Simulation summary

tetragonal TiTlAuAg2O4 (P-42m); HSE06; volume: 20.5 Å³ per atom
trigonal Zn2LiNi2Ca (P-3m1); HSE06 (remark: without LO-TO splitting); highest zone-center phonon frequency: 371 cm⁻¹
trigonal RbGeO6I (P312); PBEsol+D3(BJ); formation energy: -1.27 eV per atom
orthorhombic SnKH (Ama2), -3% biaxial strain in the (001) plane, other dimensions held; HSE06 (remark: without LO-TO splitting); highest zone-center phonon frequency: 1566 cm⁻¹
tetragonal In2ZnLa3 (P4/mmm), +0.75% biaxial strain in the (001) plane; r2SCAN+SOC; density of states within about 0.2 eV of the Fermi level: 0.811 states/eV per atom; energy relative to the unstrained cell: 0.609 meV/atom; mean in-plane stress, positive in tension: 0.408 GPa
rhombohedral Sn3GeSi10 (R3m); r2SCAN; volume: 23.2 Å³ per atom
rhombohedral Al2PAs (R-3m); N12-SX; theoretical smallest direct gap: 1.336 eV
monoclinic strontium trisulfide (Pc); mTASK (remark: doubtful); mean electron effective mass: 0.97 electron masses
Ca2SnGeAs4 (I-4); TM (remark: doubtful: it relaxed to a cell whose proportions differ from the given one's by over 8%); theoretical smallest direct gap: 0.661 eV
orthorhombic ZnHgCd2Se2S2 (Pmm2); PBEsol; hole mass (harmonic mean over directions): 0.136 m_e; shear modulus (Hill average): 18.68 GPa; Young's modulus (Hill average): 50.70 GPa; highest zone-centre vibration of the computed cell: 293.1 cm⁻¹; energy of mixing from Cd2HgZnSe4 and Cd2HgZnS4 in the Pmm2 structure: 8.150 meV/atom; Poisson's ratio (Hill average): 0.357
AgIn5 (P4/mmm); MS2; density of states within about 0.2 eV of the Fermi level: 0.450 states/eV per atom
monoclinic Ni2Pt2V (C2/m); PBEsol+DMFT; largest lasting moment of a d shell in the paramagnet: 0.268 μB; largest instantaneous moment of a d shell: 1.904 μB; mass enhancement of the quasiparticles: 1.498
trigonal AlIn2NP2 (P3m1); PET-MAD-S 1.6 (machine-learned potential); formation energy: -0.39 eV per atom
trigonal InLuY2Mg2 (P-3m1), +0.75% biaxial strain in the (0001) plane; HSE06; volume: 26.8 Å³ per atom
KRbMg3GeP4 (P2); r2SCAN; static dielectric constant: 12.5
Rb2NaGaI4 (P2/m), at 2 GPa; r2SCAN (remark: without LO-TO splitting); highest zone-center phonon frequency: 146 cm⁻¹